Calculated properties

Within dielectric-dependent r2SCAN hybrid on r2SCAN geometries, the Ga vacancy at the As core of the perfect 60° dislocation in GaAs (space group F-43m) (Burgers vector 1/2⟨110⟩, line along ⟨110⟩, glide plane (111), core structure: glide set, with a 5/7 ring and a single period, one defect per 16.0 Å of line) (remark: the same calculation in r2SCAN missed its lab check in Si; includes the potential of a charged line, which depends on the cell) is found to have a segregation energy from the bulk (charge state -2) to the dislocation core (charge state +1), Fermi level at mid-gap, sign chosen so that positive means attraction of 1.95 eV.
Within r²SCAN, Be_Al at a c-type screw threading dislocation in AlN (aluminum nitride) (space group P63mc) (pure screw, b = [0001] along its own line, minimum-energy core found, single defect in a cell 10.0 Å long along the line) (remark: this method missed its lab check in Si) is found to have a defect–dislocation interaction energy, attraction counted as positive, Fermi energy 1.18 eV above the valence band edge of 4.04 eV and a defect–dislocation interaction energy, attraction counted as positive, Fermi energy 3.33 eV above the valence band edge of 2.18 eV.
Mg dopant on the Si sublattice at the C-core Lomer dislocation (pure edge) in SiC (silicon carbide) (space group F-43m) (Burgers vector 1/2⟨110⟩, line along ⟨110⟩, glide plane (001), core structure: 5/7 ring, one defect per 12.3 Å of line) was studied in dielectric-dependent r2SCAN hybrid on r2SCAN geometries (remark: the same calculation in r2SCAN missed its lab check in Si; the crystal between the cell's cores is strongly sheared), where its Eb to the dislocation (q = -1, Eb > 0 attractive) equals 2.49 eV.
Within dielectric-dependent r2SCAN hybrid on r2SCAN geometries, Ge_i at the interstitial-type Frank partial in Si (silicon) (space group Fd-3m) (Burgers vector 1/3⟨111⟩, line along ⟨110⟩, fault plane (111), core structure: 5/7 ring, with every atom fourfold, one defect per 15.4 Å of line) (remark: the same calculation in r2SCAN missed its lab check; the core shifts or is rebuilt, so it depends on the defects' spacing) is found to have a segregation energy from the bulk (charge state +2) to the dislocation core (charge state 0), Fermi level at mid-gap, sign chosen so that positive means attraction of 3.10 eV.
The P vacancy at the P core of the Lomer edge dislocation in InP (space group F-43m) (Burgers vector 1/2⟨110⟩, line along ⟨110⟩, glide plane (001), core structure: 5/7 ring, one defect per 16.7 Å of line) was studied in HSE06 on r2SCAN geometries (remark: the same calculation in r2SCAN missed its lab check in Si; includes the potential of a charged line, which depends on the cell; the crystal between the cell's cores is strongly sheared), where its Eb to the dislocation (q = +1, Eb > 0 attractive) equals 1.24 eV.